{"formula": "Pb2ZrTiO6", "sg": "P4mm", "case": "neutral O vacancy (next to 1 Ti), 30-atom cell", "xc": "PBE", "remark": "doubtful", "net μ_spin per cell [μ_B]": 0.118, "largest local spin magnetic moment μ_spin [μ_B]": 0.037}
{"formula": "In2GeSiO7", "sg": "Cm, no. 8", "case": "phosphorus at the oxygen position (P_O) (site 1 of 5), substituted fraction x = 1/21", "xc": "WC", "net μ_spin per cell [μ_B]": 1, "largest local spin magnetic moment μ_spin [μ_B]": 0.556}
{"formula": "Mg2GeSiN4", "sg": "Pc, no. 7", "case": "carbon at the nitrogen position (C_N) (site 2 of 4), substituted fraction x = 1/16", "xc": "PBE", "net μ_spin per cell [μ_B]": 1, "largest local spin magnetic moment μ_spin [μ_B]": 0.384}
{"formula": "Mo2SSe3", "sg": "P-3m1, no. 164", "case": "tin at the molybdenum position (Sn_Mo) (next to 3 S and 3 Se), substituted fraction x = 1/12", "xc": "PBE", "remark": "doubtful", "net μ_spin per cell [μ_B]": 0.169, "largest local spin magnetic moment μ_spin [μ_B]": 0.065}
{"formula": "Al2Ga2InSb5", "sg": "Cm, no. 8", "case": "neutral antimony on the gallium site (Sb_Ga) (site 1 of 2), 30-atom host supercell", "xc": "LDA", "net μ_spin per cell [μ_B]": 0.000, "largest local spin magnetic moment μ_spin [μ_B]": 0.000}
{"formula": "Ba2ZrSnO6", "sg": "P4/mmm", "case": "neutral O vacancy (next to 2 Zr), 30-atom cell", "xc": "LAK", "remark": "doubtful", "net μ_spin per cell [μ_B]": 0.220, "largest local spin magnetic moment μ_spin [μ_B]": 0.016}
{"formula": "hafnium titanate (HfTiO4)", "sg": "I-4m2, no. 119", "case": "niobium at the hafnium position (Nb_Hf), substituted fraction x = 1/5", "xc": "PBE", "remark": "doubtful", "net μ_spin per cell [μ_B]": 0.001, "largest local spin magnetic moment μ_spin [μ_B]": 0.000}
{"formula": "indium(III) nitride (InN)", "sg": "F-43m, no. 216", "case": "neutral vacancy on the indium sublattice (V_In), 32-atom host supercell", "xc": "PBE", "net μ_spin per cell [μ_B]": 3.074, "largest local spin magnetic moment μ_spin [μ_B]": 0.519}
{"formula": "TiSnSe4", "sg": "P3m1", "case": "neutral Sn interstitial, 24-atom cell", "xc": "PW91", "remark": "doubtful", "net μ_spin per cell [μ_B]": 0.016}
{"formula": "α-cristobalite-like carbon dioxide", "case": "neutral interstitial lithium (Li_i), 24-atom host supercell", "xc": "r2SCAN", "net μ_spin per cell [μ_B]": 0.999, "largest local spin magnetic moment μ_spin [μ_B]": 0.293}
{"formula": "MgHgS2", "sg": "R3m", "case": "N substituting for S (next to 1 Hg and 3 Mg), under +1.5% of biaxial strain in the (0001) plane ({111} on the underlying cubic axes), 25% N", "xc": "r2SCAN", "net μ_spin per cell [μ_B]": 1}
{"formula": "Sc3InN4", "sg": "Pmm2, no. 25", "case": "manganese at the scandium position (Mn_Sc) (site 3 of 3), +2% in-plane biaxial strain, (001)-oriented (hexagonal parent {10-10}), doping level 1 in 12", "xc": "PBE", "net μ_spin per cell [μ_B]": 4, "largest local spin magnetic moment μ_spin [μ_B]": 3.146}
{"formula": "sodium nitrate (NaNO3)", "sg": "C2/c, no. 15", "case": "silicon at the nitrogen position (Si_N), substituted fraction x = 1/6", "xc": "r2SCAN", "net μ_spin per cell [μ_B]": 1, "largest local spin magnetic moment μ_spin [μ_B]": 0.248}
{"formula": "Al6P5As", "sg": "Pmm2, no. 25", "case": "neutral interstitial hydrogen (H_i), 24-atom host supercell", "xc": "PBE+D3", "remark": "doubtful", "net μ_spin per cell [μ_B]": 0.110, "largest local spin magnetic moment μ_spin [μ_B]": 0.053}
{"formula": "Cd2HgTe3", "sg": "I-4m2", "case": "Bi substituting for Te (next to 4 Cd), 1 in 15", "xc": "WC", "remark": "doubtful", "net μ_spin per cell [μ_B]": 0.007, "largest local spin magnetic moment μ_spin [μ_B]": 0.001}
{"formula": "Ga2PAs", "sg": "P3m1, no. 156", "case": "neutral interstitial arsenic (As_i), 36-atom host supercell", "xc": "PBEsol", "remark": "doubtful: the moment doesn't fit the electron count, so bands are partly filled on this k-mesh", "net μ_spin per cell [μ_B]": 0.750, "largest local spin magnetic moment μ_spin [μ_B]": 0.192}